ωB97M-V/SMD//B3LYP-D4 gives IM2 (aqueous Si–O cleavage by HF₂⁻, Si(OSiH₃)(OH)₂-OSiH₃ cluster model of SiO₂) (2 further explicit waters, etchant at 1 mol/L, associative path; at this point: adduct) a WBI(Si–O_leaving) of 0.40, an IAO partial charge of the central Si of 1.91 e, a partial charge on the leaving oxygen from intrinsic atomic orbital analysis of -0.88 e and a WBI of the newly formed Si–F bond of 0.50.
ωB97M-V/SMD//B3LYP-D4 predicts that the second saddle point for aqueous scission of the Si-O bond in Si(CH₃)(OH)₂-OSiH₃ by the HF₂⁻ anion (low-k SiCOH cluster model) (4 further explicit waters, etchant at 1 mol/L, associative path; at this point: Si-O breaks and H transfer) has a WBI(Si–O_leaving) of 0.37, an IAO partial charge of the central Si of 1.82 e and a partial charge on the leaving oxygen from intrinsic atomic orbital analysis of -0.93 e.
ωB97M-V/SMD//B3LYP-D4 gives the fifth intermediate in the aqueous cleavage of the Si-N bond of Si(NH2)2F-NHSiH3 (a cluster model of silicon nitride) by HF2⁻ with NH4⁺ (3 further explicit waters, etchant at 1 mol/L, its parts already together, associative path; at this point: adduct) a WBI of the newly formed Si–O bond of 0.64.
ωB97M-V/SMD//B3LYP-D4 gives the third transition state in the aqueous cleavage of the Si-O bond of SiF3-OAl(OH)2(H2O) (a cluster model of a silicate of Al) by H3PO4 (3 further explicit waters, etchant at 1 mol/L, associative path; at this point: Si-O forms) a WBI(Si–O_leaving) of 0.51, an IAO partial charge of the central Si of 2.02 e and a partial charge on the leaving oxygen from intrinsic atomic orbital analysis of -0.84 e.
ωB97M-V/SMD//B3LYP-D4 gives the third intermediate in the aqueous cleavage of the Si-O bond of SiF3-OSiH3 (a cluster model of SiO2) by NH2OH (by its O) (3 further explicit waters, etchant at 1 mol/L, associative path; at this point: adduct) a WBI(Si–O_leaving) of 0.57, an IAO partial charge of the central Si of 1.94 e and a partial charge on the leaving oxygen from intrinsic atomic orbital analysis of -1.03 e.
ωB97M-V/SMD//B3LYP-D4 gives the first intermediate in the aqueous cleavage of the Si-O bond of Si(OSiH3)(OH)2-OSiH3 (a cluster model of SiO2) by HF2⁻ (4 further explicit waters, etchant at 1 mol/L, associative path; at this point: adduct) a WBI(Si–O_leaving) of 0.56, an IAO partial charge of the central Si of 1.89 e, a partial charge on the leaving oxygen from intrinsic atomic orbital analysis of -1.01 e and a WBI of the newly formed Si–F bond of 0.43.
ωB97M-V/SMD//B3LYP-D4 predicts that the second intermediate in the aqueous cleavage of the Si-O bond of SiF3-OTi(OH)3 (a cluster model of a silicate of Ti) by F⁻ (3 further explicit waters, etchant at 1 mol/L, associative path; at this point: adduct) has a WBI(Si–O_leaving) of 0.53, an IAO partial charge of the central Si of 1.97 e and a partial charge on the leaving oxygen from intrinsic atomic orbital analysis of -0.77 e.
ωB97M-V/SMD//B3LYP-D4 predicts that the first activated complex in the rupture of the Si-O bond of the SiO₂ model cluster Si(OH)₂F-OSiH₃ by H2O in aqueous medium (4 further explicit waters, in pure water, associative path; at this point: Si-O forms) has a WBI(Si–O_leaving) of 0.70, an IAO partial charge of the central Si of 1.94 e, a partial charge on the leaving oxygen from intrinsic atomic orbital analysis of -1.02 e and a Wiberg index of the developing Si···O bond of 0.25.
ωB97M-V/SMD//B3LYP-D4 predicts that the second transition state in the aqueous cleavage of the Si-O bond of SiF3-OTi(OH)3 (a cluster model of a silicate of Ti) by OH⁻ (3 further explicit waters, etchant at 1 mol/L, associative path; at this point: Si-O forms) has a WBI(Si–O_leaving) of 0.64, an IAO partial charge of the central Si of 1.97 e, a partial charge on the leaving oxygen from intrinsic atomic orbital analysis of -0.87 e and a Wiberg index of the developing Si···O bond of 0.06.
ωB97M-V/SMD//B3LYP-D4 gives the first intermediate in the aqueous cleavage of the Si-O bond of SiF2-O in the ring SiF2O(SiH2O)2 (a cluster model of strained SiO2) by H3PO4 (3 further explicit waters, etchant at 1 mol/L, associative path; at this point: adduct) a WBI(Si–O_leaving) of 0.66.
ωB97M-V/SMD//B3LYP-D4 predicts that the first intermediate in the aqueous cleavage of the Si-O bond of SiF3-OAl(OH)2(H2O) (a cluster model of a silicate of Al) by acid hydrolysis with H3O⁺ (3 further explicit waters, etchant at 1 mol/L, associative path; at this point: adduct) has a WBI(Si–O_leaving) of 0.78, an IAO partial charge of the central Si of 1.98 e and a partial charge on the leaving oxygen from intrinsic atomic orbital analysis of -1.09 e.
ωB97M-V/SMD//B3LYP-D4 predicts that the first intermediate in the aqueous cleavage of the Si-O bond of Si(CF3)(OH)2-OSiH3 (a cluster model of a low-k film or a silane's monolayer) by water (helped by H3PO4) (3 further explicit waters, etchant at 1 mol/L, associative path; at this point: adduct) has a WBI(Si–O_leaving) of 0.71, an IAO partial charge of the central Si of 1.75 e and a partial charge on the leaving oxygen from intrinsic atomic orbital analysis of -1.01 e.
ωB97M-V/SMD//B3LYP-D4 gives the second intermediate in the aqueous cleavage of the Si-O bond of Si(OH)2-O in the ring Si(OH)2O(SiH2O)4 (a cluster model of SiO2) by HF with H3PO4 (3 further explicit waters, etchant at 1 mol/L, its parts already together, associative path; at this point: adduct) a WBI(Si–O_leaving) of 0.37, an IAO partial charge of the central Si of 1.94 e, a partial charge on the leaving oxygen from intrinsic atomic orbital analysis of -0.86 e and a WBI of the newly formed Si–F bond of 0.54.